We ran rev-vdW-DF2 on the CH3CHCH2 adsorbate on Co(0001) and found that its nearest surface Co distance from adsorbate C is 2.02 angstrom, its maximum C–H bond distance in the adsorbate is 1.13 angstrom and its d_max(C-C) within the adsorbate is 1.51 angstrom. We ran rev-vdW-DF2 on CH3C surface species on a CoSi2(111) slab with silicon termination and found that its nearest surface Co distance from adsorbate C is 1.79 angstrom, its nearest surface Si distance from adsorbate C is 1.85 angstrom, its internal C-C bond length of the adsorbate is 1.47 angstrom and its maximum C–H bond distance in the adsorbate is 1.11 angstrom. We ran rev-vdW-DF2 on CN adsorbed on Al/Co-terminated CoAl(110) and found that its nearest surface Co distance from adsorbate C is 1.80 angstrom, its nearest surface Al distance from adsorbate C is 2.19 angstrom, its nearest surface Co distance from adsorbate N is 2.18 angstrom, its nearest surface Al distance from adsorbate N is 2.18 angstrom and its adsorbate C–N bond length is 1.23 angstrom. When Hacac adsorbed on Co/Si-terminated CoSi(100) (Hacac: acetylacetone (enol)) is calculated with rev-vdW-DF2, the nearest surface Co distance from adsorbate C is 2.06 angstrom, the nearest surface Si distance from adsorbate O is 1.75 angstrom, the d_max(C-C) within the adsorbate is 1.50 angstrom and the maximum C–O bond distance in the adsorbate is 1.44 angstrom.